scandium iridium oxide (ScIrO$_{4}$) (#14), (001) surface, 10.5 Å film | SevenNet-0 (machine-learned potential) | surface energy: 0.8 J/m²